First-principles data

We ran TASK on V_O+SH near the interface of amorphous HfO2 on amorphous In2O3 (distance from interface 1 into the amorphous In2O3: 0.6 Å) (remark: one site in one model; the glass itself may hold the carrier; the passivant doesn't stay bonded at the defect; includes a wider rearrangement of the stack; the same calculation in HSE06 missed its lab check) and found that its thermodynamic transition level ε(+3/+1) relative to the valence band maximum of amorphous In2O3 is 1.34 eV.